Simulation summary

HSE06 gives Au substituting for Pd in TaPd2 (Immm) (1 in 18) (remark: doubtful: the cells may differ in a second way, such as a distortion that only some of them made, so their differences needn't come from the stated change) an energy of substitution of 0.6 eV. PET-OMAD-S+D3(BJ) (machine-learned potential) gives a cadmium atom occupying a bismuth lattice site (Cd_Bi) in BiSb5Te9 (P3m1) (1-in-4 replacement) an energy of substitution of 0.1 eV. LDA gives a lead atom occupying a gallium lattice site (Pb_Ga) in In2GaP2Sb (Imm2) (1-in-5 replacement) (remark: doubtful: it includes the strain energy of another functional's geometry) an energy of substitution of 1.7 eV. vdW-DF-cx gives Ga substituting for Al (next to 4 Al, 4 Nb and 4 Ti) in Ti3NbMoAl3 (P4mm) (1 in 12) (remark: doubtful: it includes the strain energy of another functional's geometry) an energy of substitution of -0.2 eV. optB88-vdW gives a gold atom occupying a magnesium lattice site (Au_Mg) in rock-salt MgO (1-in-16 replacement) (remark: doubtful: it includes the strain energy of another functional's geometry) an energy of substitution of 8.0 eV. HSE06+D3(BJ) gives a nitrogen atom occupying a sulfur lattice site (N_S) (site 2 of 3) in Zr2TiS6 (P-3m1) (1-in-24 replacement) (remark: doubtful) an energy of substitution of 2.3 eV. PET-OMat-S (machine-learned potential) gives a sulfur atom occupying a tellurium lattice site (S_Te) (next to 3 Cu and 1 Sn) in Cu2SnTe3 (Cm) (1-in-15 replacement) an energy of substitution of -0.3 eV. HSE06 predicts that a nitrogen atom occupying a phosphorus lattice site (N_P) (site 2 of 2) in Hg2Ge2P3As (C2) (1-in-12 replacement) (remark: doubtful: it includes the strain energy of another functional's geometry) has an energy of substitution of 1.6 eV. HSE06 gives a titanium atom occupying a molybdenum lattice site (Ti_Mo) in Hf2MoZn2 (Cmmm) (1-in-7 replacement) an energy of substitution of 0.0 eV. vdW-DF2 gives a rhodium atom occupying a cobalt lattice site (Rh_Co) in Ru2Ir9Co (P4/mmm) (1-in-4 replacement) (remark: doubtful: it includes the strain energy of another functional's geometry) an energy of substitution of -0.1 eV. HSE06 gives an indium atom occupying an aluminum lattice site (In_Al) in K2H2AlOF5 (Cmcm) (1-in-4 replacement) an energy of substitution of 4.6 eV. HSE06 gives a nickel atom occupying a zinc lattice site (Ni_Zn) in ZrTiZn4 (F-43m) (1-in-16 replacement) an energy of substitution of 0.0 eV. r2SCAN gives a zinc atom occupying a palladium lattice site (Zn_Pd) in RhPd2Cu9 (P4/mmm) (1-in-8 replacement) an energy of substitution of -0.1 eV. WC gives a nickel atom occupying a molybdenum lattice site (Ni_Mo) in scheelite-type BaMoO4 (I41/a) (1-in-4 replacement) (remark: doubtful: it includes the strain energy of another functional's geometry) an energy of substitution of 10.1 eV. HSE06 predicts that a tantalum atom occupying a hafnium lattice site (Ta_Hf) in HfNbZn2 (P4/mmm) (1-in-8 replacement) has an energy of substitution of 0.3 eV. optB86b-vdW gives Mg substituting for Y in YB6 (Pm-3m) (1 in 8) (remark: doubtful: it includes the strain energy of another functional's geometry) an energy of substitution of 2.9 eV. BLYP predicts that a gold atom occupying an aluminum lattice site (Au_Al) in Co2AlSi2 (P-3m1) (1-in-6 replacement) (remark: doubtful: it includes the strain energy of another functional's geometry) has an energy of substitution of 2.3 eV. SevenNet-l3i5+D3(BJ) (machine-learned potential) predicts that an oxygen atom occupying a fluorine lattice site (O_F) in Cs2RbGaF6 (Fm-3m) (1-in-18 replacement) has an energy of substitution of 4.0 eV. r2SCAN predicts that a zinc atom occupying a silicon lattice site (Zn_Si) in Hf5Si3 (P63/mcm) (1-in-12 replacement) has an energy of substitution of 1.5 eV. HSE06 gives a manganese atom occupying a cobalt lattice site (Mn_Co) in Mo2IrCo (P4/mmm) (1-in-8 replacement) an energy of substitution of 1.4 eV. PBEsol gives a silver atom occupying a ruthenium lattice site (Ag_Ru) (next to 8 Al, 2 Co, 1 Ni and 3 Ru) in Ru3CoNi2Al6 (Amm2) (1-in-6 replacement) an energy of substitution of 1.2 eV. HSE06 predicts that an antimony atom occupying a tellurium lattice site (Sb_Te) in a sheet of Li2TeI6 (1-in-7 replacement) (remark: doubtful: it includes the strain energy of another functional's geometry) has an energy of substitution of -0.4 eV. PBEsol predicts that Sb substituting for Cd (site 1 of 4) in Cd4Zn2S5Se (P3m1) (1 in 12) has an energy of substitution of 2.4 eV. PBEsol gives Ni substituting for Co in ScCoIn5 (P4/mmm) (1 in 4) an energy of substitution of -0.3 eV.